Simulation summary

| compound | symmetry | theory | resistivity–mean free path product along the worst axis [×10⁻¹⁶ Ω m²] |
|---|---|---|---|
| NdNiAl | P-62m | DFT-r2SCAN | 27.2 |
| WRh5 | Cmmm | DFT-r2SCAN | 12.1 |